Computed values

Ge at the [1-100](11-22) STGB in hcp Ru (tilt axis [1-100], boundary plane (11-22)), lowest-energy site, one solute atom per 0.95 nm² by DFT-r2SCAN -> shortest Ge–Ru interatomic distance involving the solute 2.52 Å, Q_Bader(Ge solute) 0.18 e, V_Voronoi of the Ge solute 14.1 Å³